DFT results

When Ta substitution for Si at the Si-terminated CoSi2(111) ∥ bilayer graphene CSL interface (lowest-energy site, 1 solute per 1.10 nm², 3:7 surface-cell match, 10.9° rotation, graphene strained 0.1% and 0.1%) is calculated with r²SCAN+rVV10 (remark: an idealized interface, with no sites tried inside the graphene), the smallest Ta-Co spacing around the Ta solute is 2.34 Å, the smallest Ta-Si spacing around the Ta solute is 2.62 Å, the Bader charge on the Ta solute atom is 1.33 e and the Voronoi polyhedral volume of the Ta solute atom is 14.3 Å³.